Mo(CO)6 adsorbed on Mo(321) with a precoverage of 10.8 NH nm⁻², 1.67 nm² cell by rev-vdW-DF2 => Bader net charge Q_ads -0.21 e, work function change upon adsorption, ΔΦ 0.40 eV, harmonic ν_max of the adsorbate 2043 cm⁻¹
SiCl2OC(CH3)(CHC(CH3)(O)) adsorbed on Sc/Si-terminated ScSi(010) (axes c < a < b) by rev-vdW-DF2 => Bader net charge Q_ads -2.11 e, change in work function due to adsorption of one adsorbate per 1.6 nm² 0.80 eV, harmonic ν_max of the adsorbate 3046 cm⁻¹
CH2CCH adsorbate on Al/Cu-terminated θ-phase CuAl2(101) by rev-vdW-DF2 => Bader net charge Q_ads -2.02 e, change in work function due to adsorption of one adsorbate per 1.41 nm² -0.10 eV, harmonic ν_max of the adsorbate 2980 cm⁻¹
IrCl(CO)3 adsorbed on Ir(111) with a precoverage of 5.8 CH3 nm⁻², 1.03 nm² cell by rev-vdW-DF2 (remark: an adsorbed state may be short-lived) => Bader net charge Q_ads -0.32 e, work function change upon adsorption, ΔΦ 0.32 eV, harmonic ν_max of the adsorbate 2030 cm⁻¹